First-principles data

Within vdW-DF-C09, a Co substitutional on Mn in As₂MnNiSr in No. 119 (1/5 substitution) (remark: doubtful: it includes the strain energy of another functional's geometry) is found to have a ΔE_sub of 0.16 eV.
Within HSE06, a Na substitutional on Sr (next to 4 Ag and 3 Ga) in AgGaSr₂ in No. 11 (1/16 substitution) is found to have a ΔE_sub of 0.65 eV.